Task: estimate the DFT-HSE06 result for MgN4Re2 in Cmc2_1, no. 36.
Answer: computed minimum direct band gap 1.57 eV and computed electronic band gap E_g with SOC included 1.01 eV